{"compound": "initially clean W(110) with 21.2 H atoms added per nm²", "system": "recoil ejection of WH from the surface, whole-group outward normal kick of WH (shared ligands counted), surface bonds 10 W-W + 3 W-H + 1 H-W, W depth 1.21 Å below the highest atom, 0.85 nm² cell at 0 K", "method": "DFT (r2SCAN)", "remark": "this method missed its lab check on differences between elements' cohesive energies", "single-point removal energy of neutral WH with no geometry optimization [eV]": 11.44}
{"compound": "bare Mo(110)", "system": "surface Mo atom (bonded to 10 Mo, and to F of the adsorbate; 0.1 Å above the adsorbate-free surface's top heavy atom; one of 4 alike) beside intact adsorbed TaF5, coverage 0.89 per nm²", "method": "r²SCAN+rVV10", "remark": "partly dissociated, with a bond stretched by over 18%", "minimum Mo–Mo bond length [Å]": 2.67, "d_max(Mo–Mo) [Å]": 3.18, "substrate–adsorbate bond distance d(Mo–F) [Å]": 2.24}
{"compound": "hexagonal La2O3(0001) hydroxylated to 10.0 OH/nm²", "system": "reaction OH* + AcOH → OAc* + H2O (surface group's replacement), 1.20 nm² surface cell", "method": "rev-vdW-DF2//r²SCAN+rVV10", "remark": "not checked against measurements; the product isn't quite the equation's", "E_rxn (separated products vs. separated reactants) [eV]": -0.71, "energy change from separated reactants to products still adsorbed on the surface [eV]": -1.12, "energy needed to release the adsorbed product into the gas phase [eV]": 0.41}
{"compound": "Al7BN8", "space_group": "Cm, #8", "system": "Gd substitutional on Al, ordered alloy, Wyckoff position 4b, coordinated by 4 N at an average distance of 1.90 Å", "method": "DD-RSH-CAM", "remark": "this charge state isn't settled", "closest gadolinium–nitrogen distance, charge state +4 [Å]": 2.15, "magnitude of the Gd displacement from its lattice site for defect charge +4 [Å]": 0.97, "closest gadolinium–nitrogen distance, charge state +3 [Å]": 2.15, "magnitude of the Gd displacement from its lattice site for defect charge +3 [Å]": 0.92}
{"compound": "h-BN", "system": "O-Si pair (O_N–Si_B), at the measured lattice, charge -1, spin 1/2, about C1 symmetry, nucleus: B with 3 N at 1.42 to 1.46 Å, 2.58 Å from the atom with the most spin", "method": "PBEsol on HSE06 geometries", "remark": "this charge is never the stable one", "isotropic hyperfine parameter a for ¹¹B [MHz]": 7.37, "¹¹B anisotropic hyperfine constant b (A∥ = a + 2b) [MHz]": 0.63, "e²qQ/h for ¹¹B [MHz]": 3.41, "net spin within the atom's Voronoi cell [electrons]": 0.012}
{"compound": "interstitial oxygen near the interface between amorphous Al2O3 and the underlying amorphous InGaZn4O7", "system": "host a-Al2O3, depth from interface 2: 0.3 Å, bonded neighbors: 3 Al at q = 0, 3 Al at q = -2", "method": "hybrid DFT (HSE06)", "remark": "one site in one model; the defect moves or rebonds away from this site; not converged with the cell's size; this method missed its lab check", "0/-2 trap level above the valence band edge of amorphous InGaZn4O7 [eV]": 1.64, "(0/-2) charge transition level below the CBM of amorphous InGaZn4O7 [eV]": 0.84, "0/-2 trap level above the valence band edge of amorphous Al2O3 [eV]": 1.61, "(0/-2) charge transition level below the CBM of amorphous Al2O3 [eV]": 3.83}
{"compound": "ferroelectric LiNbO3", "space_group": "R3c", "system": "Ag on Nb's site", "method": "hybrid DFT (HSE06)", "remark": "the carriers may be the host's own; a charge may not be stable", "most positive thermodynamically stable charge state [e]": 6}
{"compound": "the reaction Co(iPr-amd)2(g) + 2 SiH3CH3(g) → CoSi2(s) + 2 CH3CH(CH3)NCCH2(g) + 2 CH3CN(g) + 2 C2H4(g) + 7 H2(g)", "system": "iPr-amd: N,N'-diisopropylacetamidinate", "method": "optB88-vdW//rev-vdW-DF2", "remark": "this method missed its lab check, putting depositions too far uphill", "reaction energy from total electronic energies [eV]": 6.55, "ΔG_rxn (200 °C, each gas at 1 bar) [eV]": -1.59, "ΔG_rxn (300 °C, each gas at 1 bar) [eV]": -3.01, "ΔG_rxn (400 °C, each gas at 1 bar) [eV]": -4.43}
{"compound": "bilayer of a-SiO2 on top of a-InGaZnO4", "system": "O atom (bonded to 2 Si at 1.62 Å with an angle of 123°; 4.8 Å from the defect's centre; 5.7 Å into the amorphous SiO2 from the interface) at an O vacancy (charge 0; 3.2 Å into the amorphous SiO2 from the interface) in a stack", "method": "PBEsol ΔSCF on HSE06 geometries", "remark": "atoms' shifts narrowly missed their lab check; one small model of the interface; includes this model's interface dipole", "oxygen 1s binding energy minus its average over the interior of the amorphous InGaZnO4 lacking the defect [eV]": 1.41, "O 1s ΔBE (initial-state part, ref. mean BE inside a-InGaZnO4 without the defect) [eV]": -0.47, "final-state shift ΔEFS(O 1s) vs. the mean line inside a-InGaZnO4 without the defect [eV]": 1.88}
{"compound": "3C-SiC", "space_group": "F-43m, #216", "system": "W substitutional on Si, 3C polytype, charge +1, spin 1/2, about D2d symmetry, nucleus: C with 4 Si at 1.88 to 1.89 Å, 3.63 Å from the atom with the most spin, mean of 4 alike", "method": "DD-PBE0 on HSE06 geometries", "isotropic ¹³C hyperfine coupling constant [MHz]": -0.79, "¹³C anisotropic hyperfine parameter b (A∥ = a + 2b) [MHz]": 0.25, "net spin within the atom's Voronoi cell [electrons]": 0.000}
{"compound": "amorphous Ga-Zn-O with Ga:Zn = 1:1", "system": "Ga atom (neighbours O at 1.83, 1.84 and 1.85 Å; H at 1.66 Å; nearest metal Ga at 3.05 Å; 1.66 Å from the defect) at an O vacancy holding one H (charge 0; as H on metal; the missing O was bonded to 3 Ga; nearest metals Ga at 1.6 Å, Ga at 2.0 Å, Ga at 2.1 Å, Zn at 3.2 Å and Zn at 3.3 Å)", "method": "HSE06 on r²SCAN geometries", "remark": "a learned potential made the glass; it may ionize in a larger cell; this form is never the stable one in HSE06", "l = 0 component of the spin population in the atom's PAW augmentation sphere [electrons]": 0.032, "atomic p spin population (PAW sphere) [electrons]": 0.051, "on-site d spin population (PAW sphere) [electrons]": 0.012}
{"compound": "α-Al2O3", "space_group": "R-3c", "system": "C on Al's site next to Mg on Al's site, in its lowest form at each charge", "method": "hybrid DFT (HSE06)", "remark": "not checked against measurements", "(-/0) defect level above the top of the valence band [eV]": 5.19, "pressure coefficient of the (0/-1) charge transition level with respect to the valence band edge [meV/GPa]": -10, "pressure dependence of the (0/-1) level depth below EC, d(EC − ET)/dP [meV/GPa]": 61}
{"compound": "WF6 adsorbed on Si-terminated tetragonal WSi2(112) precovered with 7.2 H per nm²", "system": "1.24 nm² cell", "method": "rev-vdW-DF2", "remark": "this method missed its lab check on clean surfaces; the layer rearranges into a higher form than its reference, and a lower one may exist", "E_ads (negative if bound) [eV]": -0.68, "change in adsorption energy relative to the clean surface (positive = weaker binding) [eV]": 0.29}
{"compound": "monoclinic ZrO2", "space_group": "P21/c", "system": "N on O's site, on the O site with 3 Zr neighbours at a mean 2.09 Å, net spin 0 μB at charge +3 and 1 μB at charge +2, in a metastable form at charge +3", "method": "DFT (r2SCAN)", "remark": "one charge is never the lowest (negative U); a lower electronic state was found; the host also self-traps holes; such barriers missed their lab check, and real ones can be far lower", "classical hole capture barrier at charge +2 from the configuration coordinate diagram [eV]": 0.25, "ΔEb for h⁺ capture (Marcus), initial charge state +2 [eV]": 0.24}
{"compound": "cubic GaP", "system": "S-vacancy pair (S_P–V_Ga), charge 0, spin 1, about C3v symmetry, nucleus: Ga with 4 P at 2.36 to 2.37 Å, 4.63 Å from the atom with the most spin, mean of 3 alike", "method": "r²SCAN on HSE06 geometries", "net spin within the atom's Voronoi cell [electrons]": -0.001}
{"compound": "SiO2 on the polar faces of GaN", "system": "Si atom (bonded to 3 O at 1.62 to 1.64 Å and 1 Si at 2.39 Å; 1.7 Å from the defect's centre; 4.3 Å into the amorphous SiO2 from the interface at the N face (000-1) of GaN) at an O vacancy (charge 0; 2.7 Å into the amorphous SiO2 from the interface at the N face (000-1) of GaN) in a stack", "method": "HSE06 ΔSCF", "remark": "atoms' shifts narrowly missed their lab check; one small model of the interface; the frozen core made Si's shifts 12% too large in test molecules", "silicon 2p binding energy minus its average over the interior of the amorphous SiO2 lacking the defect [eV]": -0.72}
{"compound": "added Au atom in a-Ni60Nb40", "system": "relaxed from the largest voids, site-averaged", "method": "RPBE on r²SCAN geometries", "remark": "not checked against measurements; a learned potential made the glass", "solution energy relative to bulk Au [eV]": 0.81, "insertion energy at the transition state of the easiest hop, with respect to bulk Au [eV]": 1.85}
{"compound": "bixbyite Y2O3", "system": "Fe substitutional on Y, charge 0, spin 5/2, on the Y site with 6 O at a mean 2.28 Å, about S6 symmetry, nucleus: Y with 6 O at 2.25 to 2.32 Å, 3.44 Å from the atom with the most spin, mean of 6 alike", "method": "hybrid DFT (HSE06)", "remark": "hardly checked against measurements for such a metal; the isotropic part lacks core polarization", "⁸⁹Y isotropic hyperfine coupling constant [MHz]": -0.59, "Y-89 axial HFCC b (A∥ = a_iso + 2b) [MHz]": -0.12}
{"compound": "antipolar orthorhombic (Pbca) HfO2 doped with 6.25 cat.% Sn", "system": "lattice-matched to the polar phase's (001) plane under -2% biaxial strain, own minimum-energy orientation, cation disorder from a single Hf30Sn2O64 SQS", "method": "DFT (LDA)", "remark": "not checked against measurements", "pseudocubic lattice parameter, shortest axis [Å]": 4.878, "intermediate-length cell edge in the pseudocubic setting [Å]": 5.082, "longest pseudocubic lattice parameter [Å]": 5.180}
{"compound": "distorted form of the adsorbate-free c-TaN(100) surface", "system": "N atom (bonded to H and 2 C, and to Ta of the surface) of intact adsorbed HNMe2, adsorption density 0.65 nm⁻²", "method": "RPBE ΔSCF on r²SCAN+rVV10 geometries", "remark": "its lab check passed, but had no case like this; the thin slab distorts; the surface is metastable, as it has a lower form; the slab is probably too thin, so it may be 0.4 eV off", "binding energy of the N 1s photoemission line (zero at the Fermi level, calibrated using one measured line) [eV]": 401.14, "ΔEB(N 1s) relative to the substrate line [eV]": 2.69}
{"compound": "Co(7 7 5) slab", "space_group": "Fm-3m, #225", "system": "unreconstructed (111) vicinal", "method": "r²SCAN+rVV10 on rescaled PBEsol geometries", "remark": "not checked against measurements", "E_surf [J/m2]": 2.88, "measured": "Co (Fm-3m): mean surface energy = 1.95 J/m² (solid-vapour, near melting point)"}
{"compound": "hydrogen interstitial defect in amorphous In-Si-Zn oxide of metal composition In:Si:Zn = 3:1:2", "system": "Fermi level at the conduction band edge, relative to ½H2", "method": "HSE06 (relaxed in HSE06)", "remark": "a learned potential made the glass; not checked against measurements", "standard deviation of the defect formation energy across sites (q = +1) [eV]": 0.29, "SD over sites of the formation energy E_f in the -1 charge state (non-hydride configurations excluded at -1) [eV]": 0.41}
{"compound": "16-formula-unit anatase TiO2 cell containing 1 substitutional Gd_Ti and 1 interstitial H_i", "system": "most stable configuration found, fully relaxed cell, P1 symmetry, ideal anatase axes with a ≤ b", "method": "DFT (LDA)", "remark": "not checked against measurements; functionals disagree on whether it's polar; includes local shifts around the defects", "site-averaged Ti polar displacement δa [Å]": 0.007, "site-averaged Ti polar displacement δb [Å]": 0.001, "c component of the average Ti polar displacement [Å]": 0.005}
{"compound": "pristine Pt(111)", "system": "ordered monolayer of the carboxylic acid C11H5F17O2 (R-COOH → RCOO* + ½ H2, R = 1H,1H,2H,2H-perfluorodecyl), Γ = 2.5 molecules nm⁻², 1/cell", "method": "r²SCAN+rVV10 on rev-vdW-DF2 geometries", "remark": "this kind of calculation missed its lab check; such changes were mostly too negative", "overlayer-induced change in work function ΔW [eV]": 0.02}